PBEsol predicts that the (110) face of CdSe (space group P4₂/mnm, #136) (7.9 Å film) has an ionisation energy of 6.0 eV. As measured, CdSe (phase not stated) has an ionisation energy of 6.62 eV (single crystal, (110) face, 1x1 surface). LDA gives a (100) film of CaMgSb2 (about 9 Å thick ({100} on the underlying tetragonal axes), with Cd for the outermost Mg) an ionisation energy of 4.1 eV. HISS gives a (001)-oriented slab of Sr₂SbBr (about 10 Å thick ({100} on the underlying cubic axes), with Bi for the outermost Sb) an ionisation energy of 4.3 eV. PBEsol predicts that the (100) surface of SrHN (space group Cmcm) (12.9 Å film) has an ionisation energy of 2.2 eV. r2SCAN gives the (110) face of Hf₃Lu₄O₁₂ (space group P-1, #2) (7.8 Å film) an ionisation energy of 6.2 eV. HISS predicts that the (010) face of PbK₂SSe (space group P2₁/m, #11) (4.3 Å film) has an ionisation energy of 4.7 eV. rev-vdW-DF2 predicts that a nanosheet of Re₂SeTe₃ (space group P-1, #2) (2 layers) has an ionisation energy of 4.7 eV. PBEsol+D3 gives the (100) surface of K2HOBr (space group P21/m) (19.0 Å film) an ionisation energy of 4.5 eV.